[r2SCAN meta-GGA] MgGeBr6, two-dimensional crystal: mean NN distance = 2.520 Å, thickness excluding van der Waals radii = 2.927 Å, cell parameter a = 6.564 Å, avg. NN distance at the Mg site (6 neighbors) = 2.657 Å
[GGA-PBE] CrTiZrN3 (space group Imm2), +2% biaxial strain in the (001) plane, other dimensions held: mean NN distance = 2.137 Å, shortest Cr nearest-neighbour distance = 2.101 Å, maximum distance from Cr to its first-shell neighbors = 2.242 Å
[r2SCAN meta-GGA] α-WB (space group I41/amd), -4.5% uniaxial strain along [001], other dimensions held: mean NN distance = 2.085 Å, shortest B nearest-neighbour distance = 1.874 Å, maximum distance from B to its first-shell neighbors = 1.874 Å
[GGA-PBE] In4AsN3 (space group P-43m), uniaxial strain ∥ [001]: +1.5%, transverse dimensions constant: mean NN distance = 2.290 Å, shortest As nearest-neighbour distance = 2.530 Å, maximum distance from As to its first-shell neighbors = 2.530 Å
[GGA-PBEsol] TiSiC2 (space group P3m1), +1.6% (0001) biaxial strain, out-of-plane dimension fixed: mean NN distance = 1.937 Å, shortest Ti nearest-neighbour distance = 1.988 Å, maximum distance from Ti to its first-shell neighbors = 2.105 Å
[GGA-PBEsol] Bi2STe2, two-dimensional crystal: mean NN distance = 2.955 Å, thickness excluding van der Waals radii = 7.247 Å, cell parameter a = 4.231 Å, average distance from the Bi site to the atoms in its nearest-neighbour shell = 2.998 Å
[GGA-PBE] ordered AlP0.2As0.4Sb0.4 (space group Imm2), using the Ga5PAs2Sb2 cell parameters: mean NN distance = 2.489 Å, avg. NN distance at the Al site (4 neighbors) = 2.553 Å
[GGA-PBE] ordered Sc0.5Al0.5N (space group P3m1), using the InAlN2 cell parameters: mean NN distance = 1.989 Å, avg. NN distance at the Sc site (4 neighbors) = 2.108 Å
[GGA-PBEsol] Ba2PbWO6 (barium lead tungsten oxide) (space group I4/m), using the Ba2CaWO6 cell parameters: mean NN distance = 2.088 Å, avg. NN distance at the Pb site (6 neighbors) = 2.373 Å
[GGA-PBEsol] TiMoRuCo (space group Pmmm), on the lattice of WMoRuCo: mean NN distance = 2.663 Å, avg. NN distance at the Ti site (12 neighbors) = 2.677 Å
[GGA-PBEsol] CrPCl, two-dimensional crystal, in-plane uniaxial ε = +3%, ⊥ shortest lattice translation: mean NN distance = 2.336 Å, thickness excluding van der Waals radii = 2.540 Å, shortest P nearest-neighbour distance = 2.246 Å, maximum distance from P to its first-shell neighbors = 2.262 Å, resulting in-plane strain in the transverse direction = -0.836 %
[r2SCAN meta-GGA] Sc4HfGeSi2O14 (space group Cm), using the In4HfGeSi2O14 cell parameters: mean NN distance = 1.798 Å, avg. NN distance at the Sc site (6 neighbors) = 2.179 Å
[GGA-PBE] ordered Ge0.5Si0.5O2 (space group C2221) (remark: doubtful): mean NN distance = 1.655 Å
[GGA-PBE] TaMoS2Se2, two-dimensional crystal: mean NN distance = 2.477 Å, thickness excluding van der Waals radii = 3.452 Å, cell parameter a = 3.343 Å, cell parameter along the b axis = 5.779 Å, avg. NN distance at the Ta site (6 neighbors) = 2.526 Å
[r2SCAN meta-GGA] HfSe2, sheet: mean NN distance = 2.670 Å, thickness excluding van der Waals radii = 3.096 Å, cell parameter a = 3.768 Å, avg. NN distance at the Hf site (6 neighbors) = 2.670 Å
[GGA-PBEsol] InGaO3 (space group R3c), on the lattice of ScGaO3: mean NN distance = 1.954 Å, avg. NN distance at the In site (6 neighbors) = 2.163 Å
[GGA-PBE] K2AuF4 (space group C2/m) (remark: doubtful): mean NN distance = 2.350 Å, lattice parameter c = 6.613 Å, avg. NN distance at the Au site (2 neighbors) = 2.017 Å
[r2SCAN meta-GGA] TiSiN2O (space group Cc), +2.4% (010) biaxial strain, out-of-plane dimension fixed: mean NN distance = 1.727 Å, shortest Ti nearest-neighbour distance = 1.845 Å, maximum distance from Ti to its first-shell neighbors = 1.960 Å
[r2SCAN meta-GGA] Sc5GaN6 (scandium gallium nitride) (space group C2/m), using the Sc5InN6 cell parameters: mean NN distance = 2.249 Å, avg. NN distance at the Ga site (6 neighbors) = 2.246 Å
[GGA-PBEsol] ordered Ca0.5Sr0.5TiO3 (space group Amm2), using the CaSrZr2O6 cell parameters: mean NN distance = 1.988 Å, avg. NN distance at the Ti site (6 neighbors) = 2.087 Å
[GGA-PBE] ordered MnS0.5Te0.5 (space group R3m), shear strain of +1.5% between the [0001] and [11-20] directions: mean NN distance = 2.496 Å, shortest S nearest-neighbour distance = 2.400 Å, maximum distance from S to its first-shell neighbors = 2.489 Å
[r2SCAN meta-GGA] Bi2S3 (bismuth sulfide), two-dimensional crystal, using the Bi2Se3 cell parameters: mean NN distance = 2.808 Å, thickness excluding van der Waals radii = 6.365 Å, average distance from the S site to the atoms in its nearest-neighbour shell = 2.886 Å
[GGA-PBEsol] HfNi2 (space group Immm), on the lattice of VNi2: mean NN distance = 2.439 Å, avg. NN distance at the Hf site (12 neighbors) = 2.511 Å
[GGA-PBE] RbAgF3 (rubidium silver fluoride) (space group I4/mcm), using the CsAgF3 cell parameters: mean NN distance = 2.340 Å, avg. NN distance at the Rb site (12 neighbors) = 3.220 Å